Simulation summary

Q: What does r2SCAN+rVV10 give for orthorhombic K2Th2Se5 in Cmcm?
A: The shear elastic modulus is 14 GPa and the modulus of elasticity is 38 GPa.

Q: What does r2SCAN+rVV10 give for triclinic In15ReSe16S8 in P1?
A: The shear elastic modulus is 8 GPa and the modulus of elasticity is 22 GPa.

Task: estimate the r2SCAN+rVV10 result for tetragonal Sc5GeTe4 in I4/m.
Answer: shear elastic modulus 39 GPa and modulus of elasticity 99 GPa

Q: What does r2SCAN give for tetragonal Y3Rh5Ga2 in P4/mbm?
A: The shear elastic modulus is 57 GPa and the modulus of elasticity is 149 GPa.

Task: estimate the r2SCAN result for tetragonal Ba3SnN in P4/mmm.
Answer: shear elastic modulus 21 GPa and modulus of elasticity 54 GPa

Q: What does LDA give for monoclinic ScHf5N5 in C2/m?
A: The shear elastic modulus is 156 GPa and the modulus of elasticity is 388 GPa.

Q: What does r2SCAN give for T′-La2PdO4?
A: The shear elastic modulus is 58 GPa and the modulus of elasticity is 154 GPa.

Task: estimate the r2SCAN result for monoclinic LiBiGe3Te5 in Cm.
Answer: shear elastic modulus 16 GPa and modulus of elasticity 39 GPa

Q: What does r2SCAN give for orthorhombic TiMo in Cmmm?
A: The shear elastic modulus is 42 GPa and the modulus of elasticity is 117 GPa.

Task: estimate the r2SCAN+rVV10 result for Y2Zr3Si4 in P41212.
Answer: shear elastic modulus 78 GPa and modulus of elasticity 192 GPa

Q: What does r2SCAN+rVV10 give for tetragonal MgRuSb in P4/nmm?
A: The shear elastic modulus is 43 GPa and the modulus of elasticity is 113 GPa.

Task: estimate the r2SCAN+rVV10 result for monoclinic Ni8Si2As in C2/m.
Answer: shear elastic modulus 57 GPa and modulus of elasticity 155 GPa

Q: What does r2SCAN give for monoclinic MgAl10O16 in Cm?
A: The shear elastic modulus is 115 GPa and the modulus of elasticity is 293 GPa.

Task: estimate the r2SCAN result for TmZr3 in P63/mmc.
Answer: shear elastic modulus 44 GPa and modulus of elasticity 113 GPa

Task: estimate the r2SCAN result for cubic Mo3Ir in Pm-3n.
Answer: shear elastic modulus 118 GPa and modulus of elasticity 313 GPa

Q: What does PBEsol give for rhombohedral Ni3Se8 in R-3?
A: The shear elastic modulus is 41 GPa and the modulus of elasticity is 104 GPa.

Task: estimate the r2SCAN+rVV10 result for hexagonal Ca6GaN5 in P6_3/mcm.
Answer: shear elastic modulus 36 GPa and modulus of elasticity 93 GPa

Q: What does PBEsol give for rhombohedral MgIn7Nb8F48 in R-3?
A: The shear elastic modulus is 4 GPa and the modulus of elasticity is 9 GPa.

Task: estimate the PBEsol result for HfPtZn in Cmcm.
Answer: shear elastic modulus 60 GPa and modulus of elasticity 161 GPa

Task: estimate the r2SCAN+rVV10 result for cubic perovskite BaSiO3.
Answer: shear elastic modulus 142 GPa and modulus of elasticity 348 GPa

Task: estimate the r2SCAN result for hexagonal Sr2PdGa3 in P-6m2.
Answer: shear elastic modulus 24 GPa and modulus of elasticity 63 GPa

Q: What does r2SCAN give for orthorhombic ScCuZn in Amm2?
A: The shear elastic modulus is 55 GPa and the modulus of elasticity is 140 GPa.

Q: What does r2SCAN+rVV10 give for tetragonal Cd2GeSe4 in I-4?
A: The shear elastic modulus is 18 GPa and the modulus of elasticity is 47 GPa.

Task: estimate the r2SCAN+rVV10 result for Pd2Se3 in Cmcm.
Answer: shear elastic modulus 15 GPa and modulus of elasticity 40 GPa

Task: estimate the r2SCAN result for orthorhombic HoAu3 in Pmmn.
Answer: shear elastic modulus 32 GPa and modulus of elasticity 87 GPa

Q: What does r2SCAN give for monoclinic Fe2InO4 in C2/m?
A: The shear elastic modulus is 55 GPa and the modulus of elasticity is 148 GPa.

Q: What does r2SCAN give for rhombohedral CoSc8Al7F48 in R-3?
A: The shear elastic modulus is 37 GPa and the modulus of elasticity is 70 GPa.

Task: estimate the r2SCAN result for monoclinic Rb2ZrTe3 in P2_1/c.
Answer: shear elastic modulus 5 GPa and modulus of elasticity 14 GPa

Task: estimate the r2SCAN result for tetragonal Be5Te3Se2 in I-4m2.
Answer: shear elastic modulus 47 GPa and modulus of elasticity 114 GPa

Task: estimate the r2SCAN result for monoclinic FeRhAs4 in P2/m.
Answer: shear elastic modulus 95 GPa and modulus of elasticity 230 GPa

Q: What does r2SCAN give for monoclinic YMoN2 in C2/m?
A: The shear elastic modulus is 150 GPa and the modulus of elasticity is 373 GPa.

Q: What does PBEsol give for orthorhombic SrSnO3 in Pnma?
A: The shear elastic modulus is 79 GPa and the modulus of elasticity is 201 GPa.